{"formula": "B3 N2 P1", "sg": "Imm2, No. 44", "xc": "DFT (r2SCAN)", "volume [Å³/atom]": 7.7}